r2SCAN gives an O atom (bonded to 1 In and 2 Ga; 3.32 Å from the defect) at an O vacancy (charge 0; the missing O was bonded to 3 In and 1 Ga; nearest metals Ga at 1.8 Å, In at 2.0 Å, In at 2.0 Å, In at 2.8 Å and In at 3.6 Å) in amorphous oxide of In and Ga in the atomic ratio 1:2 (remark: such values missed their lab check; a learned potential made the glass) a nuclear quadrupole coupling constant C_Q of ¹⁷O of 4.12 MHz and an electric-field-gradient (EFG) asymmetry η of 0.33.
LAK on r2SCAN geometries gives an O atom (bonded to 1 In, 1 Ga and 2 Zn; 2.81 Å from the defect) at an O vacancy (charge +2; the missing O was bonded to 2 In and 1 Zn; nearest metals In at 2.3 Å, In at 2.5 Å, Zn at 2.8 Å, Ga at 2.9 Å and Ga at 3.0 Å) in amorphous indium gallium zinc oxide with an atomic ratio of In:Ga:Zn = 2:1:3 (remark: such values missed their lab check; a learned potential made the glass) a nuclear quadrupole coupling constant C_Q of ¹⁷O of -2.60 MHz.